## Bi3SbP4S4 (P1)
N12-SX results
calculated E_gap: 1.6 eV

## Mg3YScCo2 (C2/m)
r²SCAN+rVV10 results
calculated E_gap: 0.0 eV

## LaCo (P2_1/m)
BEEF-vdW results
mean atomic volume: 23 Å^3/atom

## Cs2RbInI4 (P2/m), neutral In monovacancy (VIn), 32-atom simulation cell
r²SCAN results
mean radial shift ⟨Δr⟩ of the defect's first neighbours (negative if inward): 0.247 angstrom
largest displacement of a host atom: 0.377 angstrom

## Si2N2O (Cmc21)
B3LYP results
photon energy at which the absorption coefficient reaches 10 μm⁻¹: 8.562 eV
optical reflectivity at a wavelength of 589 nm: 7.184 %
optical constant n at 589 nm: 1.732
optical constant k at λ = 589 nm: 0.000
optical constant n at 193 nm: 1.924
optical constant k at λ = 193 nm: 0.000
expt.: refractive index = 1.855 (sinoite, at 589 nm, middle principal value)

## Cd2Zn3STe4 (R3m)
r²SCAN+rVV10 results
average electron effective mass: 0.13 m0

## Sr3HfFe2O9 (P-3m1)
HSEsol results
calculated HOMO-LUMO gap: 0.000 eV
highest spin moment of any atom: 3.609 μB

## YTaN2 (Pnma), (010) face, film 8.0 angstroms in thickness
HSE06 results
calculated E_gap: 0.0 eV

## Pt6Ga8Si (R-3)
PET-MAD-S 1.6 (machine-learned potential) results
Hill shear modulus: 42.97 GPa
VRH-averaged elastic modulus E: 117.2 GPa
C11: 199.4 GPa
C12: 109.9 GPa
C13: 120.6 GPa
C33: 182.5 GPa

## BaAgSbSe3 (P21/m), (110) surface, 11.3 Å film
optB86b-vdW results
remark: doubtful: it includes the strain energy of another functional's geometry
surface formation energy: 0.6 J/m^2

## RuPtNi3Al5 (P4mm), (110) face, film 4.2 angstroms in thickness
HSE06 results
remark: doubtful: it includes the strain energy of another functional's geometry
surface formation energy: 1.9 J/m^2

## BaTiNiAs2, slab cut parallel to the (100) plane, ~12 Å thick
GGA-PBEsol results
work function Φ: 3.9 eV